[HSE06] Cu15 Pt1 in P-6m2: computed band gap Eg = 0.00 eV
[HSE06] Sr4PdAu3 in Pmm2, +1.5% uniaxial strain along [001]: computed band gap Eg = 0.00 eV
[WC] Na2AuGaF6 in C2/m, +1% biaxial strain in the (100) plane, other dimensions held: computed band gap Eg = 2.88 eV
[HSE06+D3] Al1 Ga3 Se1 Te3 in Cm, under biaxial strain of +1% in the (001) plane: computed band gap Eg = 1.31 eV
[PBEsol] Fe4ZnGa in C2/m, spins up-up-down: computed band gap Eg = 0.00 eV
[HSE06] S4 Sr3 Zn1 in P4/mmm: computed band gap Eg = 2.38 eV
[GLLB-SC] CuAu-ordered InAlAs2 in P-4m2, external pressure of 2 GPa: computed band gap Eg = 1.69 eV
[GW (G0W0@r2SCAN)] Cu4 Fe1 S7 Si2 in C2 (remark: not the ground state): computed band gap Eg = 1.47 eV
[MN12-SX] C12H8N2Te4 in P-1: computed band gap Eg = 0.00 eV
[r²SCAN] In3 Ru1 in P4_2/mnm, uniaxial strain ε = -0.8% along [100]: computed band gap Eg = 0.39 eV
[HSE06] Au1 K1 Se1 in P4/nmm: computed band gap Eg = 0.47 eV
[PBE0] SiGe in I-4, on the lattice of SiSn: computed band gap Eg = 0.26 eV [experimental value: Si0.5Ge0.5 (alloy, amorphous): optical gap = 1.43 eV (film, hydrogenated a-Si,Ge:H, about 50 at.% Ge, magnetron sputtered, Tauc plot)]
[HSE06] Se1 Sn2 Te3 Zn2 in P3m1: computed band gap Eg = 0.96 eV
[HSE06] M-Nb2O5, uniaxial strain ε = -1% along [110]: computed band gap Eg = 2.89 eV [experimental value: unstrained Nb2O5 (amorphous): band gap = 3.4 eV]
[HSE06] Fe1 N1 V3 in Cmcm: computed band gap Eg = 0.00 eV
[HSE06+D3(BJ)] Br1 Sb1 Se1 in P3m1, P3m1 ordered phase, 12% dissimilar pairs: computed band gap Eg = 0.00 eV [experimental value: Br1 Sb1 Se1 (Pnma): band gap = 1.92 eV (single crystal, photoconductivity spectrum)]